Calculated properties

A surface Zn atom (bonded to H, 2 F and 2 O; 0.9 Å below the adsorbate-free surface's top heavy atom) beside reacted B2H6 (rearranged) on wurtzite ZnO(101̄0) bearing 11.9 F per nm² after fluorination (surface coverage 0.75 nm⁻²) was studied in PBEsol ΔSCF on r2SCAN+rVV10 geometries (remark: its lab check passed, but had no case like this; the surface is metastable, as it has a lower form; other products may be lower), where its core-level Zn 2p3/2 binding-energy shift (relative to the substrate's own line) equals 0.59 eV.